Al₂O₃ (aluminum(III) oxide) (Pnnm) by r2SCAN meta-GGA -> theoretical band-gap energy 3.9 eV [expt.: Al2O3 (phase not stated): band gap = 8.7 eV]